First-principles data

Crystal; Space group; Case; Theory; Trap level E_t − E_v (+/−) [eV]; Trap depth E_c − E_t (+/−) [eV]
MgZn2(AsO4)2; P2_1/c; Al replacing Zn; DD-RSH-CAM; 6.44; 0.96